Hg13Te2 (P-3m1) by r2SCAN+rVV10 -> density 11.99 g/cm³, cohesive energy 0.97 eV/atom, states at Fermi level 0.28 per eV per atom
orthorhombic diruthenium trisilicide by r2SCAN -> density 6.93 g/cm³, energy above competing phases -20 meV/atom, cohesive energy 5.93 eV/atom; vs expt.: density 6.96 g/cm³ (300 K)
PbZn8Sn3O16 (P2) by r2SCAN+rVV10 -> density 6.84 g/cm³, energy above competing phases 6 meV/atom, cohesive energy 4.27 eV/atom
NiPt (P2/m) by r2SCAN -> density 15.90 g/cm³, energy above competing phases 28 meV/atom, cohesive energy 5.27 eV/atom, states at Fermi level 0.77 per eV per atom
Cd2TeSe (R3m) by r2SCAN+rVV10 -> density 5.70 g/cm³, energy above competing phases 19 meV/atom, cohesive energy 2.57 eV/atom
Ba6Mg19Al4 (F-43m) by r2SCAN -> density 2.80 g/cm³, energy above competing phases 7 meV/atom, cohesive energy 2.16 eV/atom, states at Fermi level 0.46 per eV per atom
Mg7MnO8 (Fm-3m) by r2SCAN+U -> density 3.84 g/cm³, energy above competing phases 15 meV/atom
ZnInGaON2 (Cc) by r2SCAN -> density 6.33 g/cm³, energy above competing phases 33 meV/atom, cohesive energy 3.96 eV/atom
AuWSbO6 (C2221) by r2SCAN+U -> density 8.26 g/cm³, energy above competing phases 44 meV/atom
Y4PoTe5 (Pmc21) by r2SCAN+rVV10 -> density 6.54 g/cm³, energy above competing phases 28 meV/atom, cohesive energy 4.84 eV/atom
TlRh2O4 (R-3m) by r2SCAN -> density 7.51 g/cm³, energy above competing phases 11 meV/atom, cohesive energy 4.36 eV/atom, states at Fermi level 0.39 per eV per atom
Ta3W2In (P4/nmm) by r2SCAN -> density 15.58 g/cm³, energy above competing phases 78 meV/atom, cohesive energy 7.03 eV/atom, states at Fermi level 0.67 per eV per atom
antiperovskite Sr3PbN by r2SCAN -> density 5.54 g/cm³, energy above competing phases 6 meV/atom, cohesive energy 3.36 eV/atom, states at Fermi level 0.70 per eV per atom
trimagnesium dinitride (Pbcn), spin-unpolarized by r2SCAN -> density 2.88 g/cm³, cohesive energy 3.78 eV/atom; vs expt.: Mg3N2 (Ia-3): density 2.712 g/cm³ (298 K), cohesive energy 439.58 kcal/mol, or 3.8124 eV per atom (0 K)
Bi5HfO7(NO3)4F (P1) by optB86b-vdW -> density 6.98 g/cm³
Ca2C3H3Br4 (P-3) by r2SCAN -> density 2.89 g/cm³, energy above competing phases 28 meV/atom, cohesive energy 4.49 eV/atom